Simulation summary

monoclinic RbSc5Te4Se4 in Cm, No. 8, (001) in-plane biaxial strain of +1.2% by DFT-r2SCAN -> longest Rb–X distance (X = first-shell neighbor) 4.311 angstrom, strain component in the direction normal to (001) -0.853 %
tetragonal Au6InSb in I4/mmm, No. 139 by DFT-r2SCAN -> electronic density of states near the Fermi level (within about 0.2 eV) 0.297 states/eV per atom, polycrystalline shear modulus in the Voigt-Reuss-Hill approximation 20.77 GPa, isotropic Young's modulus in the Voigt–Reuss–Hill (VRH) scheme 58.74 GPa, C11 141.2 GPa, C12 75.99 GPa, C13 102.3 GPa
tetragonal Hf4MnFe3 in P4/mmm, No. 123 by DFT-PBEsol -> magnetization M 0.0 μB/atom
tetragonal Rb2O8IBr in I-4m2, No. 119 by MACE-MPA-0+D3(BJ) (machine-learned potential) -> formation energy per atom -0.8 eV/atom
trigonal KInMo2O8 in P-3m1, No. 164 by HSE06+BSE -> binding energy E_bind of the lowest momentum-direct exciton 2.412 eV, lowest dipole-allowed exciton energy 4.018 eV, BSE refractive index at 589 nm 1.828
tetragonal CSe2 in P42/mnm, No. 136, at p = 6 GPa by HSEsol -> calculated direct band gap 1.917 eV
WTiS2Se2 in P-6m2, +1.2% biaxial strain in the (0001) plane by r2SCAN+D3(BJ) (remark: doubtful: the average over energy may be far from the value at the Fermi level itself, and can even change the other way) -> electronic density of states near the Fermi level (within about 0.2 eV) 0.462 states/eV per atom
rhombohedral Ga5Al2As5Sb2 in R3m, No. 160 by DFT-PBEsol -> formation energy per atom -0.2 eV/atom
orthorhombic Ca3ScNSb2 in Immm, No. 71, uniaxial [010] strain of +1% by MACE-MPA-0 (machine-learned potential) -> volume per atom 25 Å3/atom
tetragonal IrAl5 in P4/mmm, No. 123 by DFT (LDA) -> volume per atom 15 Å3/atom
monoclinic Pb3CdSeTe3 in Cm, No. 8, (001) in-plane biaxial strain of +3% by DFT-HSE06 -> calculated direct band gap 1.442 eV
tetragonal Ca2CuGa3Al4 in P-4m2, No. 115 by DFT-PBEsol -> incompressibility 68 GPa